- Al$_{5}$P$_{2}$As$_{2}$Sb (R3m, No. 160): rVV10 volume 24.0 Å³ per atom
- Zn$_{2}$SnPbSb$_{4}$ (I$\bar{4}$, No. 82): DFT-PBEsol volume 31.7 Å³ per atom